Simulation summary

Q: What does transition-state theory on r2SCAN+rVV10 give for the reaction BuPO3H2 → O2P(OH)Bu* + H* (by O-H scission; BuPO3H2 = butylphosphonic acid) on W (110), bare (1.13 nm² surface unit cell, gas-phase pressure of 10 Pa) (remark: this method missed its lab check on sticking probabilities)?
A: The log10 of the backward rate constant (s⁻¹) at 250 °C is -5.0 and the log10 of the reactive sticking probability at 250 °C is 0.0.

Task: estimate the transition-state theory on r2SCAN+rVV10 result for the reaction [C2H5O]* + Hf(NMe2)4 → NMe2* + [C2H5O]Hf(NMe2)3 (Hf(NMe2)4 = tetrakis(dimethylamido)hafnium) at a full inhibitor layer of ethanol (bound by EtOH + OH* → C2H5O* + H2O; 5.6 per nm²) on Cu2O(100) with 5.6 bridging OH/nm² (model of native copper oxide) (1.43 nm² surface unit cell, gas-phase pressure of 10 Pa) (remark: not checked against measurements; a higher saddle may lie on the way; from a constrained structure, not a true saddle; in the adsorbed product the ligand only bridges to the surface; with estimated vibrations).
Answer: log10 of the backward rate constant (s⁻¹) at 250 °C 8.9

Q: What does transition-state theory on r2SCAN+rVV10 give for the reaction Ru(cymene)(chd) → C16H21Ru* + H* (by C-H scission; Ru(cymene)(chd) = (1,3-cyclohexadiene)(p-cymene)ruthenium) at a full inhibitor layer of aniline (bound by aniline → C6H6N* + ½ H2; 1.9 per nm²), less one molecule per cell, on Ru (0001), bare (1.57 nm² surface unit cell, gas-phase pressure of 10 Pa) (remark: not checked against measurements; a higher saddle may lie on the way; with estimated vibrations)?
A: The log10 of the backward rate constant (s⁻¹) at 250 °C is 11.0 and the log10 of the reactive sticking probability at 250 °C is 0.0.

Q: What does transition-state theory on optB88-vdW//r2SCAN+rVV10 give for the reaction [C2H5O]* + MoCl5 → Cl* + [C2H5O]MoCl4 at a full inhibitor layer of ethanol (bound by EtOH + OH* → C2H5O* + H2O; 4.7 per nm²), less one molecule per cell, on amorphous Ta2O5 surface bearing 4.7 OH groups per nm² (1.27 nm² surface unit cell, gas-phase pressure of 10 Pa) (remark: not checked against measurements; from a constrained structure, not a true saddle; in the adsorbed product the ligand only bridges to the surface; one patch of a glass that a learned potential made; the slab has a lower form; the top may be a constrained point on the way into the layer; with estimated vibrations)?
A: The log10 of the backward rate constant (s⁻¹) at 400 °C is 5.5.

Q: What does transition-state theory on r2SCAN+rVV10 give for the reaction HfCp(NMe2)3 → C11H22HfN3* + H* (by C-H scission; HfCp(NMe2)3 = (cyclopentadienyl)tris(dimethylamido)hafnium) at a full inhibitor layer of benzenethiol (bound by PhSH → C6H5S* + ½ H2; 5.4 per nm²), less one molecule per cell, on Cu (111), bare (1.48 nm² surface unit cell, gas-phase pressure of 10 Pa) (remark: not checked against measurements; a higher saddle may lie on the way; a product has no bond to the surface, and might desorb; a surface atom is drawn up, over an unknown barrier; an unconfirmed saddle; with estimated vibrations)?
A: The log10 of the backward rate constant (s⁻¹) at 250 °C is -3.0.

Task: estimate the transition-state theory on rev-vdW-DF2//r2SCAN+rVV10 result for the reaction [C2H3O2]* + MoOF4 → F* + [C2H3O2]MoOF3* at a full inhibitor layer of acetic acid (bound by AcOH → C2H3O2* + ½ H2; 5.6 per nm²) on bare TiN(100) (1.78 nm² cell, gas at 10 Pa) (remark: not checked against measurements; each molecule is taken to wait as the bound ion; with estimated vibrations).
Answer: log10 of the backward rate constant (s⁻¹) at 400 °C 8.9

Task: estimate the transition-state theory on rev-vdW-DF2//r2SCAN+rVV10 result for the reaction WF6 → WF5* + F* at a full inhibitor layer of acetylacetone (enol) (bound by Hacac + NH2* → C5H7O2* + NH3; 3.4 per nm²) on a-Si3N4 with 4.3 NH2/nm² and 4.3 NH/nm² (1.16 nm² surface unit cell, gas-phase pressure of 10 Pa) (remark: not checked against measurements; from a constrained structure, not a true saddle; its edge-sharing tetrahedra may be unusually reactive; one patch of a glass that a learned potential made; the slab has a lower form; with estimated vibrations).
Answer: log10 of the backward rate constant (s⁻¹) at 400 °C 6.3

Q: What does transition-state theory on r2SCAN+rVV10 give for the reaction C2H3O2* + H2O → AcOH + OH* at a full inhibitor layer of acetic acid (bound by AcOH + OH* → C2H3O2* + H2O; 4.1 per nm²) on amorphous TiO2 surface bearing 4.1 OH groups per nm² (1.46 nm² surface unit cell, gas-phase pressure of 10 Pa) (remark: this method missed its lab check on layers' densities and losses; one patch of a glass that a learned potential made)?
A: The log10 of the backward rate constant (s⁻¹) at 250 °C is 12.7, the Arrhenius activation energy of the gaseous product's desorption step, 250 °C is 1.27 eV, the log10 of the frequency factor for desorption of the gaseous product in s⁻¹ at 250 °C is 17.5, the log10 k_des (k_des in s⁻¹) for the gaseous product at 250 °C is 5.3 and the log10 of the reactive sticking probability at 250 °C is -3.8.

Task: estimate the transition-state theory on rev-vdW-DF2//r2SCAN+rVV10 result for the reaction Hf(NMe2)4 → C8H23HfN4* + H* (by C-H scission; Hf(NMe2)4 = tetrakis(dimethylamido)hafnium) at a full inhibitor layer of pyridine (bound by pyridine → C5H4N* + ½ H2; 4.6 per nm²) on bare Mo(110) (1.54 nm² cell, gas at 10 Pa) (remark: not checked against measurements; a product has no bond to the surface, and might desorb; with estimated vibrations).
Answer: log10 of the backward rate constant (s⁻¹) at 250 °C 0.8

Task: estimate the transition-state theory on rev-vdW-DF2//r2SCAN+rVV10 result for the reaction O-H* + HfCl4 → O-HfCl3* + HCl at a full inhibitor layer of acetic acid (bound by AcOH + OH* → C2H3O2* + H2O; 3.4 per nm²), less one molecule per cell, on amorphous WO3 with 4.1 OH per nm² (a model of tungsten's native oxide) (1.46 nm² cell, gas at 10 Pa) (remark: not checked against measurements; one patch of a glass that a learned potential made; with estimated vibrations).
Answer: log10 of the backward rate constant (s⁻¹) at 250 °C 12.4 and log10 of the reactive sticking probability at 250 °C -1.8

Task: estimate the transition-state theory on optB88-vdW//r2SCAN+rVV10 result for the reaction O-H* + Hf(NMe2)4 → O-Hf(NMe2)3* + HNMe2 (Hf(NMe2)4 = tetrakis(dimethylamido)hafnium) at a full inhibitor layer of 2,2,6,6-tetramethyl-3,5-heptanedione (enol) (bound by Hthd + OH* → C11H19O2* + H2O; 1.4 per nm²), less one molecule per cell, on amorphous SiO2 surface bearing 4.1 OH groups per nm² (1.45 nm² surface unit cell, gas-phase pressure of 10 Pa) (remark: not checked against measurements; from a constrained structure, not a true saddle; one patch of a glass that a learned potential made; other bonds change too; the slab has a lower form; with estimated vibrations).
Answer: log10 of the backward rate constant (s⁻¹) at 250 °C -10.5

Task: estimate the transition-state theory on HSE06-D3(BJ)//r2SCAN+rVV10 result for the reaction O-H* + SiHCl3 → O-SiHCl2* + HCl on amorphous Al2O3 surface bearing 7.2 OH groups per nm² (1.11 nm² surface unit cell, gas-phase pressure of 10 Pa) (remark: r2SCAN+rVV10 missed its lab check on sticking probabilities; one patch of a glass that a learned potential made; other bonds change too; the slab has a lower form).
Answer: log10 of the backward rate constant (s⁻¹) at 250 °C 6.2 and log10 of the reactive sticking probability at 250 °C 0.0

Q: What does transition-state theory on HSE06-D3(BJ)//r2SCAN+rVV10 give for the reaction [C4H9S]* + MoCl5 → Cl* + [C4H9S]MoCl4 at a full inhibitor layer of butanethiol (bound by BuSH + OH* → C4H9S* + H2O; 5.7 per nm²), less one molecule per cell, on wz-CoO(0001) with 5.7 bridging OH nm⁻², as a model of the native oxide on cobalt (1.40 nm² surface unit cell, gas-phase pressure of 10 Pa) (remark: not checked against measurements; from a constrained structure, not a true saddle; in the adsorbed product the ligand only bridges to the surface; its electronic state is in doubt; other bonds change too; the top may be a constrained point on the way into the layer; with estimated vibrations)?
A: The log10 of the backward rate constant (s⁻¹) at 400 °C is 0.5.

Q: What does transition-state theory on r2SCAN+rVV10 give for the reaction Hf(NMe2)4 → HfC8H24N4(H)* (in which the surface's O-H bond parts, with what it took from the surface in brackets; Hf(NMe2)4 = tetrakis(dimethylamido)hafnium) at a full inhibitor layer of hexafluoroacetylacetone (enol) (bound by Hhfac + OH* → C5HO2F6* + H2O; 2.5 per nm²) on amorphous HfO2 surface bearing 6.7 OH groups per nm² (1.19 nm² surface unit cell, gas-phase pressure of 10 Pa) (remark: not checked against measurements; an unconfirmed saddle; one patch of a glass that a learned potential made; other bonds change too; with estimated vibrations)?
A: The log10 of the backward rate constant (s⁻¹) at 250 °C is 12.1.

Task: estimate the transition-state theory on r2SCAN+rVV10 result for the reaction Ru(tmm)(CO)3 → C7H5O3Ru* + H* (by C-H scission; Ru(tmm)(CO)3 = tricarbonyl(trimethylenemethane)ruthenium) on bare Pt(111) (1.07 nm² cell, gas at 10 Pa) (remark: this method missed its lab check on sticking probabilities; its electronic state is in doubt; with estimated vibrations).
Answer: log10 of the backward rate constant (s⁻¹) at 250 °C 6.3 and log10 of the reactive sticking probability at 250 °C 0.0

Q: What does transition-state theory on ωB97M-V//r2SCAN+rVV10 give for the reaction [C4H9O3P]H* + MoO2Cl2 → [C4H9O3P]MoO2Cl* + HCl at a full inhibitor layer of butylphosphonic acid (bound by BuPO3H2 + OH* → PC4H10O3* + H2O; 3.4 per nm²) on amorphous MoO3 with an OH density of 4.1 nm⁻², as a model of native Mo oxide (1.46 nm² surface unit cell, gas-phase pressure of 10 Pa) (remark: not checked against measurements; a chelated product may be lower; from a constrained structure, not a true saddle; one patch of a glass that a learned potential made; with estimated vibrations)?
A: The log10 of the backward rate constant (s⁻¹) at 400 °C is 11.7.